Al6CuAg2 (P-3m1) by DFT (PBEsol) (remark: without LO-TO splitting) => highest optical phonon frequency at Γ 285 1/cm
Y4HfZrN6 (C2/m), -3.6% biaxial strain in the (001) plane, other dimensions held by PET-MAD-S 1.6 (machine-learned potential) (remark: without LO-TO splitting) => highest optical phonon frequency at Γ 600 1/cm
W2VTiN4 (Pmm2) by optPBE-vdW => DOS within ~0.2 eV of EF 0.333 states/eV per atom
Pt2Ni2CuRu3 (Fmmm) by DFT (PBEsol) (remark: without LO-TO splitting) => highest optical phonon frequency at Γ 269 1/cm
Y4Ge2Br3Cl (Cm) by rVV10 => formation enthalpy -1.7 eV/atom
In2BAl2Sb5 (Imm2) by DFT (PBEsol) => θD from elastic constants 250.9 K
AlPSiSe (P3m1) by RPA@r²SCAN => formation enthalpy -0.5 eV/atom
ZrV3B4 (Pmm2) by GAM => calculated Eg 0.0 eV